Calculated properties

PBE+U predicts that the (0001) surface of Li2MnO2 (P-3m1) (5.2 Å film) has a maximum site-projected spin moment of 4.499 μB.